First-principles data

| compound | space group | case | functional | remark | result |
|---|---|---|---|---|---|
| rutile SnO2 | P42/mnm | Nb on Sn's site next to a vacancy of Sn, charge -3, atom: O with 2 Sn at 1.92 to 1.95 Å, 2.2 Å from the defect | PBEsol ΔSCF on r2SCAN geometries | such values missed their lab check | change in oxygen 1s binding energy from its perfect-crystal value -2.44 eV |
| Ir(111) with a quarter monolayer of O adsorbed at fcc hollows in a (2×2) pattern | - | O atom (in OH; bonded to H, and to 2 Ir of the surface; donating an H bond to O) of reacted H2O2 (split into 2 × OH (on Ir)), coverage 0.98 per nm² | RPBE ΔSCF on r2SCAN+rVV10 geometries | not checked against measurements; other products may be lower | ΔBE(O 1s) vs. O bonded to H and O in H2O2(g), adsorbate-free work function added -5.15 eV |
| Ru(0001) with one fcc-bound H atom per top-layer Ru atom | - | O atom (in H2O2; bonded to H and O, and to Ru of the surface) of reacted O3 (split into H2O2 (with H2 from the slab, on Ru) and O (on Ru)), coverage 0.99 per nm² | PBEsol ΔSCF on r2SCAN+rVV10 geometries | not checked against measurements; other products may be lower | ΔBE(O 1s) relative to O-bonded O in O3 gas, after adding the adsorbate-free surface work function Φ -3.82 eV |
| (101)-oriented α-cristobalite SiO2 with a single-silanol surface concentration of 4.9 × 10¹⁴ cm⁻² | - | O atom (in C3H8AlO2; bonded to H and Al) of the adsorbed product of the step O-AlMe(OiPr)* + H2O → O-Al(OH)(OiPr)* + CH4 (earlier: AlMe2(OiPr) monomer binds at O-H and loses Me as CH4), coverage 0.61 per nm² | HSE06 ΔSCF on r2SCAN+rVV10 geometries | not checked against measurements; the product may have lower forms | oxygen 1s core-electron binding energy shift (ΔCEBE) from O bonded to 2 H in gaseous H2O -2.66 eV |